formula & case & method & remark & Voronoi spin population of the atom [electrons] \\
\hline
m-HfO$_{2}$ & complex of a sulfur dopant on an oxygen site and a calcium dopant on a hafnium site, charge -1, spin 1/2, on the O site with 3 Hf at a mean 2.08 Å, about C1 symmetry, nucleus: Hf with 7 O at 2.05 to 2.25 Å and 1 S at 2.75 Å, 2.75 Å from the atom with the most spin & DD-PBE0 on HSE06 geometries & this charge is never the stable one & -0.006 \\